DFT results

Crystal  Symmetry  Case  Theory  Remark  Result
HfSn3S7Se  R3m  -  DFT-PBEsol  -  hole eff. mass (directional harmonic avg.) 0.836 m₀
coesite (SiO2)  C2/c  +2% biaxial strain parallel to (100)  mBJ  -  hole eff. mass (directional harmonic avg.) 3.889 m₀
MgCd3Te4  I-42m  +1.5% biaxial strain parallel to (110)  DFT-PBEsol  -  hole eff. mass (directional harmonic avg.) 0.211 m₀; E_strain 2.770 meV atom⁻¹; avg. in-plane stress (+ = tension) 0.942 GPa
C6H6Se6  P21/c  -  PBEsol+D3  -  hole eff. mass (directional harmonic avg.) 1.514 m₀
Mg2Ta2O7  C2/m  uniaxial strain ∥ [100]: -0.5%  DFT-PBEsol  -  hole eff. mass (directional harmonic avg.) 1.594 m₀; median of the energy distribution of optical transitions 8.383 eV; E_strain 0.161 meV atom⁻¹; longitudinal stress in uniaxial tension (+) or compression (−) -0.754 GPa
Na2CdBr4  Cmmm  -2.25% uniaxial deformation along [001], cell otherwise fixed  DFT-HSE06  doubtful  hole eff. mass (directional harmonic avg.) 1.564 m₀
NaC9H7O7  P-1  uniaxial strain ∥ [001]: -0.5%  r2SCAN+D3(BJ)  doubtful  hole eff. mass (directional harmonic avg.) 2.460 m₀
InAl7As7P  Cm  +1.5% biaxial strain parallel to (100)  DFT-PBEsol  -  hole eff. mass (directional harmonic avg.) 0.232 m₀; E_strain 4.834 meV atom⁻¹; avg. in-plane stress (+ = tension) 2.216 GPa
Cs3KRb2O6  Imm2  -1.2% biaxial strain parallel to (001)  N12  -  hole eff. mass (directional harmonic avg.) 2.292 m₀
Sc3Y2Ga2N7  R3m  +2.4% biaxial strain parallel to (0001)  EV93  -  hole eff. mass (directional harmonic avg.) 0.521 m₀
LaPS  Pnma  uniaxial strain ∥ [100]: +1.5%  DFT-r2SCAN  -  hole eff. mass (directional harmonic avg.) 2.010 m₀; E_strain 1.911 meV atom⁻¹; longitudinal stress in uniaxial tension (+) or compression (−) 1.773 GPa
In6GaAlN8  P3m1  -  rSCAN  -  hole eff. mass (directional harmonic avg.) 0.256 m₀
Pb2HgS2Cl2  C2/m  -  DFT-r2SCAN  -  hole eff. mass (directional harmonic avg.) 2.189 m₀
C24H28N2O4  C2/c  at 1 GPa  SCC-DFTB+LJ (tight binding)  doubtful  hole eff. mass (directional harmonic avg.) 4.445 m₀
GaInO3  P2/m  -  DFT-PBEsol  doubtful  hole eff. mass (directional harmonic avg.) 1.861 m₀
Na2SiMoN4  I-4  +4.5% biaxial strain in (001), no Poisson relaxation  AM05  -  hole eff. mass (directional harmonic avg.) 1.710 m₀